PET-OMAD-S (machine-learned potential) run on GaAlNP in P3m1 (remark: without LO-TO splitting) finished: highest Γ-point phonon frequency = 682 cm-1